Simulation summary

r2SCAN ΔSCF run on amorphous InGaZnO4 (cooled at 270 K/ps), O atom (neighbours Zn at 1.98 Å (which has 4 O), Zn at 1.99 Å (5 O), In at 2.04 Å (4 O), Zn at 2.18 Å (4 O); 3.21 Å from the defect) at an O vacancy (charge +2; the missing O was bonded to 2 In and 1 Ga; nearest metals Ga at 1.9 Å, In at 2.4 Å, In at 2.6 Å, Ga at 3.5 Å and Ga at 3.5 Å) (remark: not checked against measurements; a learned potential made the glass; without the cell's charged background, about 0.2 eV higher per unit of positive charge) finished: ΔBE(O 1s) relative to the O mean in the defect-free film = 0.11 eV